amorphous GaZnO_x (Ga/Zn = 1/1), Ga atom (bonded to 5 O; 3.27 Å from the defect) at an O vacancy holding one H (charge +1; as H on metal; the missing O was bonded to 1 Ga and 3 Zn; nearest metals Zn at 2.0 Å, Zn at 2.0 Å, Ga at 2.1 Å, Zn at 2.1 Å and Ga at 3.2 Å) / r²SCAN (remark: such values missed their lab check; a learned potential made the glass) / ⁷¹Ga quadrupolar coupling constant C_Q -24.1 MHz / EFG asymmetry parameter η 0.28
trigonal Al3 Ni2 (space group P-3m1) / r²SCAN (remark: not checked against measurements) / bulk Sharvin conductance per unit area in the [1-210] direction at 300 K 0.569 ×10¹⁵ S/m²
trigonal C1 W2 (space group P-31m), substitutional Fe on the W site (Fe_W) / RPBE on r2SCAN geometries (remark: not checked against measurements) / defect formation energy of dissolved Fe, chemical potentials fixed by bulk Fe and bulk W 0.46 eV
α-AlF3(01-12) at its fivefold site, ligand transfer F* + HBr → Br* + HF, which hands Br to a top Al atom (originally bonded to 5 F), 1.92 nm² cell / ωB97M-V//r2SCAN+rVV10 (remark: not checked against measurements; the ligand ends on another atom) / reaction energy from the separated reactants to the separated products 0.33 eV
vapor-phase oxidative insertion of the acetylacetonate complex Rh(acac) into HF yielding RhH(acac)F, acac: acetylacetonate / transition-state theory with Eckart tunneling on ωB97M-V//ωB97X-D3(BJ) (remark: this method missed its lab check on rates; a ground state's spin is unsure; needs a change of spin, so may be far slower; another path, which needs no crossing of spins, may set the rate; may be far slower at low pressure) / log10 P_rxn (per collision, singlet channel, T = 100 °C, high-pressure limit) -5.2 / log10 P_rxn (per collision, singlet channel, T = 200 °C, high-pressure limit) -5.1 / log10 P_rxn (per collision, singlet channel, T = 300 °C, high-pressure limit) -5.0 / log10 P_rxn (per collision, singlet channel, T = 400 °C, high-pressure limit) -4.9
ferroelectric orthorhombic HfO2, pair made of an interstitial H atom and substitutional Ti on the Hf site (H_i–Ti_Hf), charge -2, C1 symmetry, local vibrational mode: the 3rd highest of 3 / r²SCAN / mode kinetic energy fraction on the defect H 0.90 / modal KE fraction (O neighbour, 2.15 Å from defect H) 0.04 / modal KE fraction (O neighbour, 2.29 Å from defect H) 0.03
rutile TiO2, substitutional Tc on the Ti site (Tc_Ti), charge -1, spin 1, about D2h symmetry, nucleus: Ti with 6 O at 1.93 to 1.99 Å, 3.58 Å from the atom with the most spin, mean of 4 alike / r2SCAN on HSE06 geometries / spin-up minus spin-down electron count in the atom's Voronoi cell 0.026 electrons
HfN (space group Fm-3m), dissolved Cd, rich limits set by the pure elements or spontaneous vacancies, ignoring other compounds / PBEsol on r2SCAN geometries (remark: the same calculation in r2SCAN missed its lab check) / Q (V_Hf mechanism, equilibrium, Hf-rich, from the most stable site) 6.23 eV / activation energy for N-vacancy-mediated diffusion at equilibrium under Hf-rich conditions, referenced to the most stable site 5.49 eV / activation energy for Hf-vacancy-mediated diffusion at equilibrium under N-rich conditions, referenced to the most stable site 4.33 eV / Q (V_N mechanism, equilibrium, N-rich, from the most stable site) 11.18 eV
4H-SiC, pair made of an interstitial H atom and a C vacancy (H_i–V_C), on the hexagonal site of C, net spin 0 μB at charge +3 and 1 μB at charge +2, in a metastable form at charge +3 / DD-r2SCAN (remark: one charge is never the lowest (negative U); such values missed their lab check) / reorganization energy in charge state +3, from the optimized geometry of charge state +2 0.67 eV / reorganization energy in charge state +2, from the optimized geometry of charge state +3 0.78 eV
glassy InGaZnO4, O atom (bonded to 3 In and 1 Ga; 3.61 Å from the defect) at an O vacancy with one H 2.3 Å away (charge -1; as H on metal; the missing O was bonded to 3 In and 1 Ga; the metals nearest to the vacant site are In at 1.9 Å, In at 1.9 Å, Ga at 2.1 Å, In at 2.6 Å and Ga at 3.6 Å) / HSE06 on r2SCAN geometries (remark: such values missed their lab check; a learned potential made the glass; it may ionize in a larger cell; metals trap two of the electrons, and in HSE06 such forms are almost never as stable as charge +1) / ¹⁷O quadrupole coupling C_Q (eQV_zz/h) -2.62 MHz
pristine Mo(110), Ti atom (in I3Ti; bonded to 3 I, and to 4 Mo of the surface) of reacted TiI4 (split into I3Ti (on Mo) and I (on Mo)), coverage 0.89 per nm² / r2SCAN on r2SCAN+rVV10 geometries (remark: other products may be lower) / ground-state q_Bader(Ti) 1.05 e / Bader charge of Ti with the core hole (hole charge included) 0.69 e / Bader electrons gained by the adsorbate upon core-hole creation (overestimates the charge transfer) 1.27
protonolysis reaction WO(NH2)3Cl(g) + NH3(g) → WO(NH2)4(g) + HCl(g) / PBE0-D3(BJ)//ωB97X-D3(BJ) (remark: the same calculation in ωB97M-V missed its lab check on activation energies; the saddle lies below the separated products) / enthalpy of activation at 298 K (singlet pathway, from separated reactants) 52.1 kJ/mol
amorphous InGaZnO_x (In/Ga/Zn molar ratio 1/1/2), In atom (bonded to 5 O; 3.20 Å from the defect) at interstitial H (charge -1; as a hydroxyl; nearest metals Zn at 2.5 Å, Zn at 2.6 Å, Ga at 2.7 Å, In at 2.9 Å and Zn at 3.0 Å) / r²SCAN (remark: such values missed their lab check, which had only other elements; a learned potential made the glass; metals trap two of the electrons, and in HSE06 such forms are almost never as stable as charge +1; includes a lasting rearrangement of the glass) / C_Q (e²qQ/h) of ¹¹⁵In 203 MHz / EFG asymmetry parameter η 0.26
bare NiAl(110), ordered monolayer of the carboxylic acid C12H24O2 (R-COOH → RCOO* + ½ H2, R = undecyl), 3.46 molecules per nm², 2 per cell / BEEF-vdW on rev-vdW-DF2 geometries (remark: this kind of calculation missed its lab check; such changes were mostly too negative) / coating-induced work function change -1.50 eV
single Ta adatom at an A step (with a square microfacet) of Ti(0001) / PBEsol (remark: the same calculation in r2SCAN+rVV10 missed its lab check on metal adatoms; one such structure, met by chance) / E_ad from the free atom, after surface incorporation or rearrangement -8.097 eV
zincite (ZnO), pair made of an O vacancy and substitutional S on the O site (V_O–S_O), charge +1, spin 1/2, about Cs symmetry, nucleus: Zn with 3 O at 1.91 to 1.94 Å, 3.51 Å from the atom with the most spin / DD-PBE0 on HSE06 geometries (remark: this charge is never the stable one; the isotropic part lacks core polarization) / a_iso(⁶⁷Zn) 13.8 MHz / axial hyperfine parameter b(⁶⁷Zn) (where A∥ = a + 2b) 2.43 MHz